Computed values

formula, theory, electronic permittivity, lowest optical vibration [cm⁻¹], "highest vibration at Γ, with the longitudinal shift [cm⁻¹]", frequency of Na in step with its own copies [cm⁻¹]
monoclinic Cl₆Na₂Zr, r²SCAN, 2.90, 34, 350, 129